First-principles data

| formula | case | functional | remark | result |
|---|---|---|---|---|
| parallel bilayer of MgCl2 on PtSe2 midway between AbC AbC and AbC BcA stacking | site order bottom to top, uppercase = anion, coherently strained layers | HSE06-D3(BJ) on r2SCAN+rVV10 geometries | not checked against measurements; sensitive to the layer spacing, which this method didn't relax | ΔE relative to AbC AbC stacking 18.05 meV per unit cell |
| a bilayer of HfSSe (S-Hf-Se from the bottom) on HfS2 in AbC BcA stacking | sites lettered from the bottom, anions in capitals, strained to a common lattice | r2SCAN+rVV10 | not checked against measurements | ΔE relative to AbC AbC stacking 19.97 meV per unit cell; van der Waals gap (distance between facing atomic planes) 3.152 angstrom; potential step (top vacuum minus bottom vacuum) -37.8 mV; interlayer shear mode of rigid layers 10.3 cm^-1; ω_LBM (rigid layers) 28.8 cm^-1; electron transfer from the bottom layer to the top layer -0.06 ×10¹² cm⁻² |
| PtSSe/PtSe2 heterobilayer (PtSSe on top, Se-Pt-S from the bottom) with the top layer slid 7/12 of the long cell diagonal from AbC CaB stacking | strain-matched to a common lattice, stacking letters run upward with anion sites capitalized, AbC AbC falls at 1/3 | r2SCAN+rVV10 | not checked against measurements | ΔE relative to AbC AbC stacking 16.37 meV per unit cell; van der Waals gap (distance between facing atomic planes) 3.221 angstrom; potential step (top vacuum minus bottom vacuum) -713.2 mV |
| a parallel bilayer of CdCl2 on SnSe2 with its upper layer shifted 5/12 of the cell's long diagonal from AbC CaB stacking | sites lettered from the bottom, anions in capitals, strained to a common lattice, AbC AbC is at 1/3 | r2SCAN+rVV10 | not checked against measurements | ΔE relative to AbC AbC stacking 7.56 meV per unit cell; van der Waals gap (distance between facing atomic planes) 3.200 angstrom; potential step (top vacuum minus bottom vacuum) 68.4 mV |